{"formula": "In2SnI4", "sg": "C2/m", "case": "under 1 GPa pressure", "xc": "PBEsol", "volume [Å³ per atom]": 35.6}
{"formula": "Ba2CoAuN", "sg": "P4/mmm", "xc": "r2SCAN", "lattice constant a [Å]": 5.754, "lattice constant c [Å]": 3.532, "density [g/cm³]": 7.733, "mean distance to the nearest neighbour [Å]": 2.532, "shortest distance from Co to its first shell of neighbours [Å]": 1.766, "longest distance from Co to its first shell of neighbours [Å]": 1.766}